* wurtzite GaN with Ca on 25% of the cation sites and Nb on 12.5% of the cation sites, stress-free, one quasi-random Ga30Ca12Nb6N48 cell: r2SCAN+rVV10 (remark: this method missed its lab check) ε∞ perpendicular to c 6.07, electronic contribution-only relative permittivity ε∞,33, 3 ∥ c 6.06
* wurtzite Al0.67Sc0.33N co-doped with Mg (2.08% of cation sites) and Si (2.08% of cation sites), relaxed lattice parameters and positions (zero stress), one Al30Sc16SiMgN48 SQS, no configurational averaging: r2SCAN+rVV10 (remark: this method missed its lab check) ε∞ perpendicular to c 4.96, electronic contribution-only relative permittivity ε∞,33, 3 ∥ c 5.22